First-principles data

At the DFT-r2SCAN level, the boron-carbon pair (BSi–CSi) in 4H-SiC (space group P6_3mc, No. 186) (polytype 4H, defect charge +1, Si position with 4-fold C coordination at 1.88-1.89 Å) (remark: such values missed their lab check) shows an initial-state chemical shift of the carbon 1s binding energy for one atom 3.0 Å from the centre of the defect, referenced to the perfect lattice of 0.53 eV and an initial-state chemical shift of the carbon 1s binding energy for one atom 3.4 Å from the centre of the defect, referenced to the perfect lattice of 1.97 eV.